Simulation summary

According to BEEF-vdW, La₂Fe₂Al₂C in C2/m, monoclinic has a density of states within about 0.2 eV of the Fermi level of 0.687 states/eV per atom.
At the r2SCAN+D3(BJ)-ATM level, a (101) slab of TiAu₂ in I4/mmm, tetragonal (d_slab = 6.3 Å) shows a density of states within about 0.2 eV of the Fermi level of 0.722 states/eV per atom, a spin polarisation near the Fermi level of 27.41 % and a largest spin moment on one atom of 0.832 μB.
At the PBEsol level, the (100) surface of CaCoPdGe2 in I-4m2 (6.1 Å film) shows a density of states within about 0.2 eV of the Fermi level of 0.645 states/eV per atom and a spin polarisation near the Fermi level of -7.83 %.
At the PBEsol level, a (100) slab of ScNiCu in Cmcm, orthorhombic (d_slab = 3.9 Å) shows a density of states within about 0.2 eV of the Fermi level of 0.689 states/eV per atom.
At the LDA level, a film with its surfaces parallel to the (112̄0) planes of LaRhGe (thickness ≈ 8 Å, indices referred to the ordered cell, Pb substituted for the outermost Ge) shows a density of states within about 0.2 eV of the Fermi level of 0.712 states/eV per atom.
At the r2SCAN+SOC level, a (001) slab of Zr₃NbN₃ in Cmcm, orthorhombic (d_slab = 4.6 Å) shows a density of states within about 0.2 eV of the Fermi level of 0.429 states/eV per atom.
At the vdW-DF2 level, ScTi2N2 in Immm shows a density of states within about 0.2 eV of the Fermi level of 0.580 states/eV per atom.
According to HSE06, HfZr₄Ag in P4/mmm, tetragonal has a density of states within about 0.2 eV of the Fermi level of 0.862 states/eV per atom.